Computed values

At the DFT (r2SCAN) level, FeBeB [Cmcm] shows an E_f of -0.2 eV atom⁻¹. According to r2SCAN+rVV10, TlCu(SO4)(OH) [P21/m] has a current spin polarization along the optimal direction of 0.0 %, a maximum altermagnetic spin splitting of 0.00 eV, an average altermagnetic spin splitting of 0.000 eV and an energy by which the lowest altermagnetic ordering is favored over its best non-AM competitor of -2.3 meV per magnetic atom.